Simulation summary

| Crystal | System | Method | Remark | Log10 of the reaction probability per collision from the gas (300 °C, if the layer doesn't block it) |
|---|---|---|---|---|
| reaction NH3* → NH2* + H* on Ru(0001) precovered with 1.3 dmbd per nm² | 1.59 nm² cell, dmbd: 2,3-dimethylbutadiene | harmonic transition-state theory on optB88-vdW//rev-vdW-DF2 | the same calculation in rev-vdW-DF2 missed its lab check on clean surfaces' barriers; any barrier to entering the layer is left out | -3.4 |
| *MoCl<sub>4</sub> → *MoCl<sub>3</sub> + *Cl on Mo(110) predosed with hydrogen to 10.7 atoms nm⁻² | slab area 1.12 × 10⁻¹⁴ cm² per cell | harmonic transition-state theory on rev-vdW-DF2 | this method missed its lab check on clean surfaces' barriers; may be too fast, as any rise to the separated fragments isn't counted | 0.0 |